HSE06-D3(BJ)//r2SCAN+rVV10 gives the reaction O-SiH2(NHtBu)* + H2O → O-SiH2(OH)* + tBuNH2 (co-reactant's ligand exchange; following O-H* + SiH2(NHtBu)2 → O-SiH2(NHtBu)* + tBuNH2; the grafted Si is bonded to one O of the surface) on amorphous SiO2 with 4.1 OH per nm² (1.45 nm² cell) (remark: r2SCAN+rVV10 missed its lab check on barriers; a higher saddle may lie on the way; one patch of a glass that a learned potential made) an activation barrier (from the adsorbed state) of 0.31 eV, a transition-state energy (relative to the separated reactants) of -0.16 eV and an overall barrier (largest rise from any state to a later one, desorption included) of 0.33 eV.
r2SCAN+rVV10 gives RuCpEt(CO)2 adsorbed on hydroxylated anatase TiO2(001), with 4.7 terminal OH per nm² (molecularly adsorbed at 0.78 per nm²) (remark: the real surface's reconstruction is left out) a shortest hydrogen bond (O-H···O, from the surface's H to the acceptor) of 2.05 Å and a largest change in Ru-C bond length on adsorption of -0.010 Å.
DFT-PBEsol gives Pca2₁ Hf0.5Zr0.5O2 with 3.12% Mg on cation sites, compensated by vacancies on 1.56% of O sites ((111) growth plane, -1% biaxial strain, disorder represented by a single quasi-random Zr16Hf15MgO63 supercell) (remark: not checked against measurements) a mean static permittivity (at fixed strain) of 23.6, a static permittivity normal to the film (at fixed strain) of 24.5, a mean optical permittivity of 5.25, a static permittivity along the long axis a (at fixed strain) of 20.5, a static permittivity along b (at fixed strain) of 25.3 and a static permittivity along the polar axis c (at fixed strain) of 24.9.
B2GP-PLYP-D3(BJ)//ωB97X-D3(BJ) gives dissociative electron capture by gaseous MoCl4I to give MoCl4⁻ and atomic iodine (remark: not checked against measurements) a thermochemical threshold energy at 0 K of -1.68 eV.
DFT-r2SCAN predicts that the gallium vacancy in the core of the 90° Ga-core Shockley partial in gallium monoarsenide (space group F-43m, No. 216) (Burgers vector 1/6⟨112⟩, line along ⟨110⟩, glide plane (111), core structure: glide set, with the double-period reconstruction, one defect per 16.0 Å of line) (remark: not checked against measurements; includes the potential of a charged line, which depends on the cell) has a transition level above the bulk valence band (+1/-1, at the core) of 0.69 eV.
r2SCAN+rVV10 gives Y-doped rocksalt AlN with 8.33% of the cation sites substituted (stress-free, Al44Y4N48 SQS supercell, one configuration) (remark: this method missed its lab check) an energy relative to the wurtzite phase of 342.9 meV per formula unit.
CCSD(T)//ωB97X-D3(BJ) gives the process HfO(g) + e⁻ → Hf⁺(g) + O(g) + 2e⁻ (remark: not checked against measurements; includes a large, rough spin-orbit shift; an atom's spin-orbit lowering may be too small) a thermochemical threshold energy at 0 K of 14.87 eV.
r2SCAN+rVV10 on r2SCAN geometries predicts that the Al interstitial defect in hydrogenated a-C with 36 at.% H (total charge +1, E_F halfway between the band edges, sample mean over cells with the metal at each cell's lowest-energy site) (remark: not checked against measurements; the glass is a bond-switching model; the glass settled further in some cells; charge or spin leaves the guest in some cells) has a solution energy (against bulk Al) of 1.95 eV and a solution energy (against a free Al atom) of -1.79 eV.
r2SCAN+rVV10 gives a Pca2_1 Hf0.5Zr0.5O2 (111) slab in vacuum (5 cation layers) (alternating hafnium and zirconium planes, polar direction c, 1 by 2 cell of area 91 Å² in which the positive face gains 3 F⁻ and the negative face has 3 O replaced by F) (remark: not checked against measurements) a change from the bulk in the spacing between cation layers 1 and 2 (counted from the polarization's positive face) of -1.0 %, a change from the bulk in the spacing between cation layers 2 and 3 (counted from the polarization's positive face) of -1.3 %, a change from the bulk in the spacing between cation layers 3 and 4 (counted from the polarization's positive face) of -0.4 % and a change from the bulk in the spacing between cation layers 4 and 5 (counted from the polarization's positive face) of -0.3 %.
r2SCAN+rVV10 predicts that H2O adsorbed on hydroxylated β-Ga2O3(010) with 5.8 terminal OH and 5.8 bridging OH per nm² (molecularly adsorbed at 0.73 per nm²) (remark: not checked against measurements) has an adsorption energy (negative if bound) of -0.98 eV.
r2SCAN-D4//ωB97X-D3(BJ) predicts that gaseous TaCl4⁻ (triplet, anion of: tantalum tetrachloride) (remark: the singlet is spin-contaminated, so the true gap may differ much; a ground state's spin is unsure) has an electronic energy of the singlet relative to the triplet of 0.05 eV.
DFT-r2SCAN predicts that Hf on Al's site next to interstitial H in α-Al2O3 (space group R-3c) (charge 0, C3 symmetry, local vibrational mode: the highest of 2, mainly a stretch of Hf-H) has an isotope shift of the harmonic wavenumber (D in place of the defect's H) of -677.8 cm-1 and a harmonic H/D wavenumber ratio (D in place of the defect's H) of 1.406.